First-principles data

Task: estimate the derived from a calculation of effective masses (r²SCAN on HSE06+D3's structure, without spin-orbit coupling) result for orthorhombic Ga₃Cu₃Te₂I₈ [C222].
Answer: mean hole mass within the layers in r2SCAN 0.77 mₑ

Q: What does derived from a calculation of effective masses (r²SCAN on HSE06+D3's structure, without spin-orbit coupling) give for trigonal CdGeSb₂Br₄ [P3m1]?
A: The mean hole mass within the layers in r2SCAN is 0.25 mₑ.

Q: What does derived from a calculation of effective masses (r²SCAN on HSE06+D3's structure, without spin-orbit coupling) give for orthorhombic bismuth thiochloride (BiSCl) [Pmmn]?
A: The mean hole mass within the layers in r2SCAN is 0.79 mₑ.